[ωB97X-D3(BJ)] gaseous MoH2Cl3⁻, triplet, anion of: trichlorodihydridomolybdenum: largest Cl-Mo-H angle = 142 degrees, H-Mo-H angle = 65 degrees
[ωB97X-D3(BJ)] gaseous Se(SMe)2⁺, doublet, cation of: bis(methanethiolato)selenium: zero-point energy = 2.160 eV
[rev-vdW-DF2] splitting of adsorbed C2 into 2 adsorbed carbon atoms on the (321) surface of molybdenum (remark: this method missed its lab check): activation barrier from the adsorbed reactant = 1.63 eV
[LAK on r2SCAN geometries] amorphous mixed oxide of indium, gallium and zinc in the atomic proportions 3:2:1, O atom (bonded to 2 In and 1 Ga; 3.18 Å from the defect) at an O vacancy (charge +2; the missing O was bonded to 2 In and 1 Ga; nearest metals In at 2.2 Å, Ga at 2.3 Å, In at 2.6 Å, In at 3.0 Å and Ga at 3.4 Å) (remark: such values missed their lab check; a learned potential made the glass): quadrupole coupling C_Q of ¹⁷O = 3.89 MHz
[HSE06-D3(BJ)//r2SCAN+rVV10 with a ωB97M-V cluster correction] β-Si3N4(0001) surface with 6.0 NH2/nm² and 6.0 NH/nm², reaction N-H* + Ir(acac)3 → N-Ir(acac)2* + Hacac (first ligand exchange), 1.50 nm² cell (remark: r2SCAN+rVV10 missed its lab check on barriers): activation barrier (from the adsorbed state) = 1.81 eV, reverse barrier (from an intermediate) = 1.56 eV, overall barrier (largest rise from any state to a later one, desorption included) = 2.00 eV
[ωB97M-V/SMD//B3LYP-D4 with 12 explicit outer waters and a learned potential's vibrations] the aqueous conversion of [Cu(C3H5NO2S)(H2O)3] (square pyramidal, doublet, ligand bound by 1 amine N and 1 thiol S) to [Cu(C3H5NO2S)(H2O)3] (trigonal bipyramidal, doublet, ligand bound by 1 amine N and 1 thiol S), ligand, in any protonation state: L-cysteinate (remark: not checked against measurements; unsure by about 10 kJ/mol): standard Gibbs energy change at 25 °C = 19.0 kJ/mol
[a collision-limit estimate on PBE0-D3(BJ)] gas-phase reaction TiCl(OMe)3 → TiCl(OMe)2 + OMe (remark: not checked against measurements): log10 of an upper bound on the high-pressure rate constant in s⁻¹ (200 °C) = -21.4, log10 of an upper bound on the high-pressure rate constant in s⁻¹ (300 °C) = -14.2, log10 of an upper bound on the high-pressure rate constant in s⁻¹ (400 °C) = -9.1
[PBEsol] a single Ni adatom on Rh(111), unreacted with the surface (remark: the same calculation in r2SCAN+rVV10 missed its lab check): binding energy against the free atom (positive if bound) = 4.30 eV
[transition-state theory on ωB97M-V//PBE0-D3(BJ)] gas-phase reaction Rh(iPr-amd)(cod) + NH3 → Rh(NH2)(cod) + HiPr-amd, cod: 1,5-cyclooctadiene, iPr-amd: N,N'-diisopropylacetamidinato (remark: not checked against measurements; the saddle lies below the separated products; the barrier from the reactants' complex may be much higher): log10 of the rate per molecule in s⁻¹ under 100 Pa of the co-reactant (200 °C) = -5.4, log10 of the rate per molecule in s⁻¹ under 100 Pa of the co-reactant (300 °C) = -2.7, log10 of the rate per molecule in s⁻¹ under 100 Pa of the co-reactant (400 °C) = -0.7
[a collision-limit estimate on r2SCAN-D4//PBE0-D3(BJ)] the gas-phase reaction AlH2(OMe) → AlH2 + OMe (remark: not checked against measurements): log10 of an upper bound on the high-pressure rate constant in s⁻¹ (200 °C) = -32.0, log10 of an upper bound on the high-pressure rate constant in s⁻¹ (300 °C) = -23.3, log10 of an upper bound on the high-pressure rate constant in s⁻¹ (400 °C) = -17.2
[rev-vdW-DF2] surface reaction COOH_ads → CO_ads + OH_ads at the Co/Si-terminated (110) surface of CoSi2 (remark: this method missed its lab check; the saddle is mainly another motion than the bond's breaking): activation barrier from the adsorbed reactant = 0.86 eV
[RPBE-D3//r2SCAN+rVV10] NH2 on Ge(100)-(2×1) with each dimer atom capped by a single H, coverage 0.78 per nm², reacted: NH3 (with H from the surface, unbound) (remark: not checked against measurements; other products may be lower): reactive adsorption energy from the gas (negative if exothermic) = -2.03 eV
[TASK] a stack of SiO2 on Si(111) (model 2), interface 1 (remark: one small model of the interface; the same calculation in HSE06 missed its lab check): valence band offset (VBM of Si less that of amorphous SiO2) = 3.57 eV, conduction band offset (CBM of amorphous SiO2 less that of Si) = 3.92 eV
[r2SCAN on r2SCAN+rVV10 geometries] substrate-free ZrO2 film with a thickness of 5 cation layers, cut parallel to the (111) plane of the polar Pca21 crystal, polar axis c, with 2 H2O taken up on each face and 1 × (H⁺ taken off on the positive face and H⁺ added on the negative face) per 46 Å² cell (remark: not checked against measurements; sensitive to the arrangement of H): vacuum level at the polarization's positive face minus that at its negative face = -0.48 eV
[r2SCAN-D4/SMD//B3LYP-D4] Ge–H oxidation reaction of GeH(GeH3)2-H (a model cluster for germanium) with the ClO⁻ ion in aqueous solution, 3 further explicit waters, etchant at 1 mol/L, one-step oxidation (remark: this method missed its lab check): Gibbs energy of the reactant complex relative to the separated reactants (25 °C) = 30.5 kJ/mol, Gibbs energy of the transition state relative to the separated reactants (Ge-O forms, H-O forms, Ge-H breaks and O-Cl breaks, 25 °C) = 75.6 kJ/mol, Gibbs energy of the product complex relative to the separated reactants (25 °C) = -312.5 kJ/mol
[ωB97M-V//ωB97X-D3(BJ)] gaseous SiH(OtBu), name: (tert-butoxo)hydridosilicon (remark: not checked against measurements): adiabatic ionization energy = 8.05 eV